HSE06 on r2SCAN geometries gives an O atom (bonded to 1 In and 2 Ga; 3.62 Å from the defect) at an O vacancy holding two H (charge 0; as two H on metals; the missing O was bonded to 3 Ga; nearest metals Ga at 2.0 Å, Ga at 2.1 Å, Ga at 2.5 Å, Ga at 3.4 Å and In at 3.5 Å) in amorphous indium gallium oxide with an atomic In:Ga ratio of 1:5 (remark: such values missed their lab check; a learned potential made the glass) a nuclear quadrupole coupling constant C_Q of ¹⁷O of 5.82 MHz.

HSE06 on r2SCAN geometries predicts that an O atom (bonded to 3 In and 1 Zn; 2.74 Å from the defect) at an O vacancy with one H 2.5 Å away (charge -1; as H on metal; the missing O was bonded to 2 In and 2 Zn; the metals nearest to the vacant site are In at 1.7 Å, Zn at 1.8 Å, In at 2.1 Å, Zn at 2.3 Å and Ga at 3.4 Å) in amorphous InGaZnO4 with a low mass density of 5.24 g cm⁻³ (remark: such values missed their lab check; a learned potential made the glass; it may ionize in a larger cell; metals trap two of the electrons, and in HSE06 such forms are almost never as stable as charge +1) has a nuclear quadrupole coupling constant C_Q of ¹⁷O of 1.92 MHz.